First-principles data

crystal, symmetry, functional, result
trigonal K2SO3, "P-3m1, #164", DFT (r2SCAN), cell volume per atom 17.7 Å³/atom
post-perovskite PtCaO3, -, PBE0, theoretical minimum direct band gap 4.03 eV; crystal density 8.29 g/cm^3; signed distance to the hull of all other phases (positive above) 11 meV/atom